{"compound": "tetragonal NbO2(100)/orthorhombic SrZnO2(001)", "method": "r2SCAN+rVV10 with HSE06 band edges", "valence offset (film less substrate) [eV]": 1.97, "conduction offset (film less substrate) [eV]": -0.37}
{"compound": "VSi-terminated V3Si(001) with a W(110) overlayer", "method": "r2SCAN+rVV10", "work of separation [J/m²]": 5.43, "work of adhesion (at most twice the metal's surface energy) [J/m²]": 5.43, "contact angle [degrees]": 67, "spacing [Å]": 2.12}